| Compound | Case | Functional | Remark | Result |
|---|---|---|---|---|
| a free-standing (111) film of 5 cation layers cut from non-polar orthorhombic (Pbcn) Hf0.5Zr0.5O2 | indexed on a 4.9 × 5.7 × 5.2 Å cell, Hf and Zr in alternate planes, with 4 H2O taken up on each face per 48 Å² cell | r2SCAN+rVV10 | not checked against measurements | energy relative to the bulk monoclinic (P21/c) phase and free H2O at 0 K 41.4 meV per cation; energy of the crystal that it was cut from relative to the bulk monoclinic (P21/c) phase 131.9 meV per cation |
| ZnO constrained to the flat-layered hexagonal structure with Mg (50% of total cations) progressively filling consecutive cation layers stacked along [0001] | fully relaxed Zn₂₄Mg₂₄O₄₈ supercell | r2SCAN+rVV10 | - | effective coordination number of Mg 4.9; mean bond length of Mg 2.031 Å; effective coordination number of Zn 4.7; mean bond length of Zn 2.042 Å; effective coordination number of O 4.8; mean bond length of O 2.037 Å |
| 4H-silicon carbide | Si self-interstitial, N↑ − N↓ equivalent to 1 μB at q = -1 and 0 μB at q = -2 | HSE06 | one charge is never the lowest (negative U); the carrier changes its orbital on the way; such barriers missed their lab check, and real ones can be far lower | classical capture barrier from the configuration-coordinate curves (electron capture at charge -1) 0.03 eV; Marcus capture barrier (electron capture at charge -1) 0.02 eV |
| RuO(chd) adsorbed on Ru(0001) | chd: 1,3-cyclohexadiene | RPBE//rev-vdW-DF2 | the same calculation in rev-vdW-DF2 missed its lab check | formation energy (against Ru(s), CH4(g), H2O(g) and H2(g)) 7.71 eV |